Simulation summary

Compound & Case & Functional & Remark & Apparent activation energy relative to the gas-phase reactant [eV] \\
\hline
(CH3)3CNH2(ads) → CH3C(CH2)(CH3)NH2(ads) + H(ads) on Ru(0001) with 1.3 nm⁻² of preadsorbed hexafluoroacetylacetonate & 1.59 nm² cell, hfac: hexafluoroacetylacetonate & optB88-vdW//rev-vdW-DF2 & the same calculation in rev-vdW-DF2 missed its lab check on clean surfaces' barriers; any barrier to entering the layer is left out & -1.54 \\
*HCOOH → *CHOH + *O on (CH3)3CN*-precovered Mo(321), 3.0 (CH3)3CN* nm⁻² & in-plane cell area 1.67 nm² & optB88-vdW//rev-vdW-DF2 & the same calculation in rev-vdW-DF2 missed its lab check on clean surfaces' barriers; the layer has a lower arrangement that the search missed; counts from the reactant's rearranged layer; the search may have missed a lower arrangement of the layer; any barrier to entering the layer is left out & -1.08 \\